First-principles data

Tl3ErBi2Se6 [C2/m] was studied in r2SCAN+rVV10 shifted to the HSE06 gap, where its long-wavelength refractive index equals 3.47, its high-frequency dielectric constant equals 12.0, its refractive index at a wavelength of 589 nm equals 4.53, its static electronic birefringence equals 0.076, its double refraction for 589 nm light equals 0.230 and its direct absorption edge (α = 1 μm⁻¹) equals 1.86 eV.
Ir2 Ta5 Ti1 [P$\bar{4}$m2] was studied in r²SCAN, where its DOS at E$_{F}$ with SOC equals 0.50 per eV per atom and its cohesive energy E$_{c}$ including the spin-orbit interaction equals 7.46 eV/atom.
Within r2SCAN+U shifted to the HSE06 gap, Ni1 Np1 O6 Y1 [P$\bar{3}$1c] is found to have a long-wavelength refractive index of 2.20, a high-frequency dielectric constant of 4.86, a refractive index at a wavelength of 589 nm of 2.32, a static electronic birefringence of 0.123, a double refraction for 589 nm light of 0.152 and a direct absorption edge (α = 1 μm⁻¹) of 2.56 eV.
Ca2Au2Sn [P4/mbm] was studied in r²SCAN, where its volume per atom equals 24.2 Å³/atom.
C4H2O4 [P21/m] was studied in r2SCAN+rVV10, where its avg. Bader vol. (C) equals 7.2 Å³, its avg. Bader vol. (H) equals 1.2 Å³ and its avg. Bader vol. (O) equals 15.4 Å³.
Within r2SCAN+rVV10, CuAu-I ordered InGaAs2 [P-4m2] is found to have a bulk modulus K of 66 GPa.
O3-type potassium chromite was studied in r2SCAN+U, where its conduction-band effective mass equals 3.40 m_0.
La2PtTe [R-3m] was studied in r2SCAN+rVV10, where its free-carrier plasma energy without interband screening equals 2.36 eV, its lowest of the three principal unscreened plasma energies equals 1.65 eV, its lowest bulk plasmon energy equals 12.90 eV, its solar absorptivity of the opaque material equals 59 %, its visible transmittance T$_{vis}$ at a film thickness of 10 nm equals 64 % and its spectral width of the indefinite-permittivity range equals 0.00 eV.
Within HSE06, Ni1 S8 Ta4 [P$\bar{3}$m1] is found to have a calculated band gap E$_{g}$ of 0.00 eV.
AgCdScCl6 [P-31c] was studied in r2SCAN+rVV10, where its energy above the convex hull equals 12 meV per atom, its cohesive energy per atom equals 3.57 eV/atom and its density equals 3.67 g/cc.
Within r²SCAN, Ir1 N1 Ti2 [R$\bar{3}$m] is found to have a calculated band gap E$_{g}$ of 0.00 eV.
Within r²SCAN, SrPdAl3 [Cmcm] is found to have a lightness (L*) of 80, a redness (a*) of 2, a CIELAB b* of 7 and a CIELAB chroma C* of 8.
Within r2SCAN+rVV10, C24H40CoN2Si2 [P-1] is found to have an avg. Bader charge (N) of -1.19 e, an avg. Bader charge (H) of 0.03 e, an avg. Bader charge (Co) of 0.79 e, an avg. Bader charge (Si) of 2.94 e and an avg. Bader charge (C) of -0.23 e.
LiGdPt4 [F-43m] was studied in r²SCAN, where its calculated E$_{g}$^SOC equals 0.00 eV.
Within r2SCAN+U, Cr1 Nb2 O6 [C2/m] is found to have a magnetic moment of 0.00 μB/atom.
Within r²SCAN, In4 Pd4 Sc3 [Immm] is found to have a spectral width of the indefinite-permittivity range of 0.00 eV and an absorptive part ε$_{2}$ of the interband dielectric function averaged from 800 to 2500 nm of 53.